DFT results

rhombohedral MgAl₂S₄ (space group No. 166) by rev-vdW-DF2 → elastic constant C13 15.40 GPa, elastic constant C33 53.32 GPa, elastic constant C44 12.96 GPa, Poisson's ratio (Hill average) 0.273
tetragonal CoNi₁₂Ag₃ (space group No. 123) by PBEsol → elastic constant C13 166.5 GPa, elastic constant C33 265.6 GPa, elastic constant C44 116.4 GPa, largest spin moment on one atom 1.819 μB, Poisson's ratio (Hill average) 0.317, longitudinal speed of sound in a polycrystal 5.641 km/s
Zn2SnSiO6 (space group R3) by HISS → elastic constant C13 155.3 GPa, elastic constant C33 361.1 GPa, elastic constant C44 112.5 GPa, Poisson's ratio (Hill average) 0.293, longitudinal speed of sound in a polycrystal 8.016 km/s, transverse speed of sound in a polycrystal 4.335 km/s
kesterite Cu2ZnSiS4 (space group I-4), on the lattice of Cu2ZnGeS4 by HSE12s → elastic constant C13 51.77 GPa, elastic constant C33 99.91 GPa, elastic constant C44 47.92 GPa, Poisson's ratio (Hill average) 0.272, longitudinal speed of sound in a polycrystal 5.431 km/s, transverse speed of sound in a polycrystal 3.039 km/s